bare Cu(111) versus dried amorphous SiO2, with strained, exposed Si and 1.4 free OH per nm², initial uptake of HfCl4 with no inhibitor, precursor pressure at the surface 10 Pa by transition-state theory on optB88-vdW//r²SCAN+rVV10 (no better than guessing on published processes) (remark: r2SCAN+rVV10 missed its lab check on sticking probabilities; first steps on ideal surfaces, not a film's selectivity; one patch of a glass that a learned potential made; the limits are for a further step that takes 1 s or no time; the slab has a lower form; this approach missed its lab check on selectivity; uptake on dried SiO2 may be too high) -> lower limit of log10 of the uptake rate on Cu(111) over that on dried SiO2 (150 °C) -8.1, lower limit of log10 of the uptake rate on Cu(111) over that on dried SiO2 (250 °C) -9.6, lower limit of log10 of the uptake rate on Cu(111) over that on dried SiO2 (350 °C) -10.6, upper limit of log10 of the uptake rate on Cu(111) over that on dried SiO2 (150 °C) 0.0, upper limit of log10 of the uptake rate on Cu(111) over that on dried SiO2 (250 °C) 0.0, upper limit of log10 of the uptake rate on Cu(111) over that on dried SiO2 (350 °C) 0.0